First-principles data

At the rev-vdW-DF2 level, the reaction N2H4* → NH2NH* + H* on Ir(111) precovered with 7.8 CO per nm² (1.03 nm² cell) (remark: this method missed its lab check on clean surfaces' barriers; the layer rearranges into a higher form than its reference, and a lower one may exist) shows an intrinsic activation energy of the surface step, from the adsorbed reactant of 0.87 eV, a reverse activation energy relative to the separately adsorbed products of 0.90 eV and a transition-state destabilization relative to the clean surface, both energies referenced to the gas (positive = less stable) of 0.41 eV. At the HSE06-D3//r²SCAN+rVV10 level, ZrCl$_4$ adsorbed on tetragonal SrTiO$_3$(001) with a hydroxylated SrO termination carrying 3.3 OH shared between two Sr atoms and 3.3 lattice OH per square nanometre (intact molecule, surface coverage 0.83 nm^-2) (remark: not checked against measurements; the real surface's reconstruction is left out; the surface is metastable, as it has a lower form; a bond of the surface opens) shows an adsorption energy E$_{ads}$ (negative = exothermic) of -4.36 eV. According to PBEsol, the band of the Si-O stretch of OH bonded to Si (the higher in wavenumber of 2 such; one mode per cell) at the reacting site after the step Mg-O-H* + Hf(NMe2)4 → Mg-O-Hf(NMe2)3* + HNMe2 (earlier: MgCp2 binds at O-H and loses Cp as CpH, then H2O replaces the grafted group's Cp with OH, releasing CpH) on alpha-cristobalite SiO$_2$ (101) surface carrying 4.9 × 10¹⁴ single silanols/cm² (1.6 nm² per periodic cell) (remark: such values missed their lab check in r2SCAN+rVV10; the product may have lower forms) has a harmonic vibrational frequency of 981 cm⁻¹. At the HSE06 ΔSCF on r²SCAN geometries level, the $\mathrm{Sr_{Zr}}$–$\mathrm{Ti_{Zr}}$ center in monoclinic ZrO$_2$ (P2$_1$/c, #14) (charge -2, atom: Ti with 6 O at 1.78 to 2.19 Å, part of the defect) (remark: such values missed their lab check, which had only other elements) shows a Ti 2p core-level shift with respect to Ti_Zr in the 0 charge state of -0.60 eV. At the rev-vdW-DF2 level, the reaction Ru(chd)(CO)3* → Ru(CO)3* + chd* on Ru(10-15) precovered with 11.8 H per nm² (1.69 nm² cell, chd: 1,3-cyclohexadiene) (remark: this method missed its lab check on clean surfaces' barriers; the clean surface was searched harder than the layer; DFT didn't follow the whole path; it binds differently on the clean surface; the clean surface's value is doubtful) shows a transition-state destabilization relative to the clean surface, both energies referenced to the gas (positive = less stable) of 2.14 eV. At the r²SCAN+rVV10 level, a short-circuited WSi$_2$(110)/wurtzite Al$_{0.86}$Sc$_{0.14}$N(0001)/WSi$_2$(110) capacitor (8 cation planes thick, ordered alloy with zigzag chains of the rarer cation, tetragonal WSi2 strained to fit the film, abrupt single-domain model, planes counted from the interface that the polarization points away from) (remark: not checked against measurements; the electrode is strained by up to 7.7%; an electrode reconstructed) shows an average cation charge from Bader analysis in cation layer 1 of 2.32 e, an average cation charge from Bader analysis in cation layer 2 of 2.32 e, an average cation charge from Bader analysis in cation layer 3 of 2.32 e, an average cation charge from Bader analysis in cation layer 4 of 2.32 e, an average cation charge from Bader analysis in cation layer 5 of 2.32 e and an average cation charge from Bader analysis in cation layer 6 of 2.32 e. According to r2SCAN, Al at the Σ5 (210)[001] symmetric tilt grain boundary in bcc W (substituting for W 1.0 Å from the boundary plane, one solute atom per 0.90 nm²) (remark: this method missed its lab check) has an E$_{seg}$ relative to a substitutional site in bulk W (negative if bound) of -0.32 eV. At the HSE06 (partly with r²SCAN force constants) + T-matrix and Boltzmann transport level, Ce on Zn's site in wurtzite ZnO (P63mc) (charge +2, no free-carrier scattering, 1e20 defects/cm³) (remark: the same calculation in r2SCAN missed its lab check on dopants that give free carriers; the defect's scattering is probably a little low) shows an average inverse relaxation time for phonon-defect scattering at 1.5 THz (force-constant change ΔK only) of 61 ns⁻¹, an average inverse relaxation time for phonon-defect scattering at 2 THz (force-constant change ΔK only) of 74 ns⁻¹, an average inverse relaxation time for phonon-defect scattering at 3 THz (force-constant change ΔK only) of 76 ns⁻¹ and an average inverse relaxation time for phonon-defect scattering at 4 THz (force-constant change ΔK only) of 62 ns⁻¹. At the HSE06 level, the $\mathrm{Sn_{Ge}}$–$\mathrm{H_{i}}$ center in diamond-cubic Ge (Fd$\bar{3}$m, #227) (at the measured lattice, charge 0, spin 1/2, about C3v symmetry, nucleus: Ge with 4 Ge at 2.44 to 2.45 Å and 1 H at 2.77 Å, 3.97 Å from the atom with the most spin, mean of 3 alike) (remark: this charge is never the stable one; sensitive to the k-mesh; the isotropic part lacks core polarization) shows a ⁷³Ge principal hyperfine coupling constant of smallest magnitude of -21.7 MHz, an intermediate-magnitude principal value of the ⁷³Ge hyperfine tensor of -21.9 MHz and a largest-magnitude principal value of the ⁷³Ge hyperfine tensor of -29.4 MHz. According to HSE06, $\mathrm{Fe_{Y}}$ in bixbyite Y$_2$O$_3$ (charge +2, spin 3/2, on the Y site with 6 O at a mean 2.28 Å, about S6 symmetry, nucleus: Fe with 6 O at 1.94 Å, part of the defect and with the most spin) (remark: transition-metal guests' couplings missed their lab check; the orbital term is left out, and may be large) has a ⁵⁷Fe hyperfine principal value of smallest magnitude of -13.1 MHz, a ⁵⁷Fe hyperfine coupling constant A$_2$ (principal values A$_1$, A$_2$, A$_3$ in order of magnitude) of -14.6 MHz, a largest-magnitude principal value of the ⁵⁷Fe hyperfine tensor of -14.6 MHz and a core spin-polarisation part of the isotropic HFCC a$_{iso}$ of ⁵⁷Fe of -38.1 MHz. According to G0W0@ωB97X-D3(BJ)//ωB97X-D3(BJ), gaseous Fe(OH)(Me-amd) (name: (N,N'-dimethylacetamidinato)(hydroxo)iron) (remark: not checked against measurements) has a binding energy of occupied level 19, counted from the highest, with levels of like energy grouped of 13.9 eV, a binding energy of occupied level 20, counted from the highest, with levels of like energy grouped of 14.1 eV, a binding energy of occupied level 21, counted from the highest, with levels of like energy grouped of 14.1 eV, a binding energy of occupied level 22, counted from the highest, with levels of like energy grouped of 14.5 eV, a binding energy of occupied level 23, counted from the highest, with levels of like energy grouped of 14.8 eV and a binding energy of occupied level 24, counted from the highest, with levels of like energy grouped of 15.2 eV. At the transition-state theory on RPBE with PBEsol's prefactor level, a single Ir adatom at an A step (with a square microfacet) of Ti(0001) (remark: the same calculation in r2SCAN+rVV10 missed its lab check on barriers; the adatom is metastable, as it's lower once it enters or rearranges the surface) shows a terrace hopping rate per path at 25 °C of 1.7e+07 s⁻¹, a terrace hopping rate per path at 100 °C of 1.8e+08 s⁻¹, a terrace hopping rate per path at 250 °C of 2.6e+09 s⁻¹ and a terrace hopping rate per path at 400 °C of 1.2e+10 s⁻¹. At the HSE06 level, interstitial O near the a-SiO$_2$/a-InGaZnO$_4$ interface (model 2) (depth of 5.2 Å in amorphous InGaZnO$_4$ from interface 2, 1 O neighbor(s) in charge state +2, 1 Si and 2 Zn neighbor(s) in charge state -2) (remark: one site in one model; the glass itself may hold the carrier; its depth differs with its charge; this method missed its lab check) shows a (+2/+1) charge transition level above the VBM of amorphous InGaZnO$_4$ of 0.65 eV, a depth of the (+2/+1) defect level below the conduction band edge of amorphous InGaZnO$_4$ of 1.98 eV, a (+2/+1) charge transition level above the VBM of amorphous SiO$_2$ of 1.39 eV and a depth of the (+2/+1) defect level below the conduction band edge of amorphous SiO$_2$ of 6.08 eV. According to RPBE//r²SCAN+rVV10, the etch step *Ta + *Br → TaBr(g) (the Ta is an adatom, and takes Br from the terrace) on Ta(110) with a terrace Br density of 0.8 per nm² (1.23 nm² slab cell) (remark: not checked against measurements; a higher saddle may lie on the way; the open-shell product is less sure) has an effective activation energy E$_a$,eff (largest uphill climb from any state to a later one, desorption included) of 6.07 eV. At the r²SCAN ΔSCF on r²SCAN+rVV10 geometries level, a C atom (bonded to H and 2 C, and to La of the surface) of intact adsorbed hexafluoroacetylacetone (enol) on pristine hexagonal La$_2$O$_3$(0001) (coverage = 0.83/nm2) (remark: its lab check passed, but had no case like this; a little less sure, as it converged slowly) shows a BE(C 1s) relative to E$_{vac}$ of the surface prior to adsorption (single-line experimental calibration) of 288.93 eV. At the HSE06 + one-dimensional multiphonon theory level, the $\mathrm{W_{Hf}}$–$\mathrm{H_{i}}$ center in monoclinic HfO$_2$ (total spin moment of 1 μB in the 0 charge state and 2 μB in the -1 charge state) (remark: other routes probably dominate; such values missed their lab check badly, and real capture can be far faster) shows a direct nonradiative multiphonon electron capture cross section at T = 300 K, initial charge state 0 of 2.2e-17 cm², a direct nonradiative multiphonon electron capture cross section at T = 150 K, initial charge state 0 of 3.4e-17 cm², a direct nonradiative multiphonon electron capture cross section at T = 450 K, initial charge state 0 of 1.7e-17 cm², an electron capture coefficient C$_n$ at 300 K by direct multiphonon capture, initial charge state 0 of 2.1e-10 cm³/s and a thermal activation energy of σ$_n$ near 300 K, electron capture at q = 0 of -0.02 eV. At the r²SCAN on HSE06 geometries level, the $\mathrm{Sr_{Hf}}$–$\mathrm{Ta_{Hf}}$ center in ordered Hf$_{0.5}$Zr$_{0.5}$O$_2$ (Pc, #7) (polar orthorhombic phase, Hf and Zr in alternate (001) planes, charge 0, spin 1/2, about C1 symmetry, nucleus: O with 2 Hf at 2.03 to 2.14 Å and 1 Zr at 2.16 Å, 4.56 Å from the atom with the most spin) (remark: this charge is never the stable one) shows a nuclear quadrupole coupling constant of ¹⁷O of 1.33 MHz and an atomic spin population (Voronoi partitioning) of 0.025 electrons. At the r²SCAN+rVV10//rev-vdW-DF2 level, SiF$_3$N(CH$_3$)$_2$(a) → SiF$_2$N(CH$_3$)$_2$(a) + F(a) on CoSi$_2$(110)-Co/Si (remark: not checked against measurements) shows a surface reaction energy ΔE, each adsorbate in its own cell of -0.60 eV. According to B2GP-PLYP-D3(BJ)//ωB97X-D3(BJ), the gas-phase ion-pair formation e⁻ + AsMe2(NiPr2) → AsMe(NiPr2)⁺ + CH3⁻ + e⁻ (remark: not checked against measurements) has a thermochemical threshold at 0 K of 8.56 eV. According to HSE06, the $\mathrm{S_{N}}$–$\mathrm{F_{i}}$ center in α-GaN (charge-state-specific ground-state geometry) (remark: not checked against measurements) has a ΔE$_f$ (q = 0) at a hydrostatic volume change ΔV/V$_0$ = -1.5% of 374 meV, a ΔE$_f$ (q = 0) at a hydrostatic volume change ΔV/V$_0$ = +1.5% of -362 meV, a formation energy at -2% (001) biaxial strain relative to the unstrained crystal, q = 0 of 733 meV, a formation energy at +2% (001) biaxial strain relative to the unstrained crystal, q = 0 of -698 meV, a change in defect formation energy at -1% strain under uniaxial stress along [100] for charge state 0, most favorable orientation of 111 meV and a change in defect formation energy at +1% strain under uniaxial stress along [100] for charge state 0, most favorable orientation of -126 meV. At the r2SCAN level, an H-occupied O vacancy in amorphous In-Sn oxide with In:Sn = 5:1 (charge +1, with H bonded to In at 1.82 Å, Sn at 2.06 Å, In at 2.24 Å, and 2.49 Å from the nearest O) (remark: a learned potential made the glass; this method's wavenumbers just missed their lab check) shows a top harmonic frequency among the H vibrations of 1571 cm⁻¹ and a Bader charge of the hydrogen atom of -0.46 e. At the PBEsol ΔSCF on HSE06 geometries level, an In atom (bonded to 5 O at 2.05 to 2.15 Å; 2.3 Å from the defect's centre; 2.1 Å into the amorphous InGaZn4O7 from the interface) at an O vacancy (charge +2; 1.4 Å into the amorphous InGaZn4O7 from the interface) in a stack of amorphous Al2O3 on amorphous InGaZn4O7 (remark: atoms' shifts narrowly missed their lab check; one small model of the interface) shows an In 3d binding energy shift relative to the average inside the defect-free amorphous InGaZn$_4$O$_7$ of 0.37 eV, an initial-state contribution to the In 3d core-level shift relative to the mean line position inside defect-free amorphous InGaZn$_4$O$_7$ of 0.33 eV and an In 3d CLS, screening part (ref. mean line inside defect-free a-InGaZn$_4$O$_7$) of 0.04 eV. According to HISS, an O vacancy with added 2 H near the interface of SiO2 on 4H-SiC(11-20) (0.6 Å into the amorphous SiO2 from interface 1) (remark: one site in one model; the passivant doesn't stay bonded at the defect; the defect moves or rebonds away from this site; not checked against measurements) has an E$_B$ (positive = exothermic binding) from 2 atomic H, same charge +1 on both sides of the reaction of 7.07 eV and a binding energy (positive if bound) relative to 2 free H atoms (Fermi level at the VBM of 4H-SiC) of 6.74 eV. At the PBEsol on HSE06 geometries level, an O vacancy with added 2 F (charge 0; 2.4 Å into the amorphous Al2O3 from the interface; nearest its centre are F at 1.8 Å, O at 1.8 Å and Al at 1.8 Å) in a stack of amorphous InGaZnO$_4$ with an amorphous Al$_2$O$_3$ overlayer (remark: atoms' shifts narrowly missed their lab check; one small model of the interface) shows a defect-induced O 1s core-level binding-energy shift without final-state effects, for an individual atom 4.3 Å from the defect centre of 0.06 eV, a defect-induced O 1s core-level binding-energy shift without final-state effects, for an individual atom 4.4 Å from the defect centre of -0.13 eV, a defect-induced Al 2p core-level binding-energy shift without final-state effects, for an individual atom 4.7 Å from the defect centre of -0.15 eV, a defect-induced chemical shift of the oxygen 1s binding energy (initial state, one atom, lower-valued of 2 environments at 5.6 Å from the defect centre) of -0.27 eV, an initial-state O 1s core-electron binding energy shift (ΔCEBE) induced by the defect on one atom lying 5.6 Å from its centre, the higher in value of 2 classes at that radius of -0.21 eV and a defect-induced O 1s core-level binding-energy shift without final-state effects, for an individual atom 5.8 Å from the defect centre of 0.00 eV. At the optB88-vdW//rev-vdW-DF2 level, the reaction Rh(acac)3(g) + 69/2 O3(g) → Rh(s) + 15 CO2(g) + 69/2 O2(g) + 21/2 H2O(g) (acac: acetylacetonate) (remark: this method missed its lab check, putting depositions too far uphill) shows an E$_{elec}$(products) − E$_{elec}$(reactants) of -117.39 eV, a Gibbs free energy change at 200 °C for gaseous reactants and products each at 1 bar of -133.97 eV, a Gibbs free energy change at 300 °C for gaseous reactants and products each at 1 bar of -137.51 eV and a Gibbs free energy change at 400 °C for gaseous reactants and products each at 1 bar of -140.96 eV. At the r2SCAN level, an O atom (bonded to 4 In and 1 Zn; 3.06 Å from the defect) at interstitial H (charge +1; as a hydroxyl; nearest metals Zn at 2.4 Å, In at 2.6 Å, Zn at 2.7 Å, In at 2.7 Å and In at 2.8 Å) in amorphous In-Zn oxide (In:Zn = 5:1) (remark: such values missed their lab check; a learned potential made the glass) shows a ¹⁷O C_Q of -1.97 MHz and an electric field gradient asymmetry parameter of 0.08. According to PBEsol on r²SCAN geometries, $\mathrm{Pt_{C}}$ in Ta$_2$C (P$\bar{3}$m1, #164) (chemical potentials bounded by the elemental phases or spontaneous vacancy formation, competing compounds not considered) (remark: not checked against measurements) has a dissolution energy of Pt from bulk Pt (Ta-rich) of 4.37 eV and a dissolution energy of Pt from bulk Pt (C-rich) of 6.37 eV. At the r2SCAN level, interstitial O paired with F sitting off-centre in the Ru vacancy in ruthenium monoaluminide (RuAl) (Pm-3m, cubic) (CsCl type structure, 108-site supercell, 5.41 Å apart, sharing no host neighbours, F beside 2 Al, O beside 2 Al and 1 Ru) shows a change in total relaxation volume on association of the two defects of -0.2 Å^3, a maximum host-atom displacement of 0.31 Å, a net Bader charge of fluorine of -0.93 e, a minimum F-Al distance of 1.96 Å, a displacement of F from the ideal lattice site of 0.94 Å and a net Bader charge of oxygen of -1.42 e. According to B3LYP-D4/C-PCM, TS1 of aqueous Nb-N scission by H3PO4 in the surface-oxidised Nb nitride cluster model NbO(OH)2-NHNbO(OH)2 (3 further explicit waters, etchant at 1 mol/L, a path on which the metal first binds the new group; at this point: Nb-O forms) has a modulus of the imaginary frequency ω$_i$ of 82 cm⁻¹ and an attack angle relative to the bond to the leaving group of 80 °. According to optB88-vdW//rev-vdW-DF2, the reaction MoO2(acac)2(g) + 3 H2O(g) → Mo(s) + 7/2 C2H4(g) + 3 HCHO(g) + 3 O2(g) (acac: acetylacetonate) (remark: this method missed its lab check, putting depositions too far uphill) has an E$_{elec}$(products) − E$_{elec}$(reactants) of 19.57 eV, a Gibbs free energy change at 200 °C for gaseous reactants and products each at 1 bar of 14.75 eV, a Gibbs free energy change at 300 °C for gaseous reactants and products each at 1 bar of 13.88 eV and a Gibbs free energy change at 400 °C for gaseous reactants and products each at 1 bar of 13.02 eV. According to r2SCAN, the Pd dopant in an asymmetrical Σ9 [1$\bar{1}$0] (111)/($\bar{1}$$\bar{1}$5) tilt grain boundary of FCC Cu (solute on the roomiest Cu site, 1.00 nm² of boundary per solute atom) (remark: this method missed its lab check) has an E$_{seg}$ relative to a substitutional site in bulk Cu (negative if bound) of -0.26 eV. According to r²SCAN+rVV10, the reaction Ga* + 3 F* + DME(g) → Ga vacancy + GaF3(DME)(g) (DME = 1,2-dimethoxyethane) at a top Ga atom (originally bonded to 5 F) on GaF$_3$(01$\bar{1}$2) at its fivefold site (2.01 nm² slab cell) (remark: not checked against measurements) has an overall reaction energy per removed atom of 3.16 eV.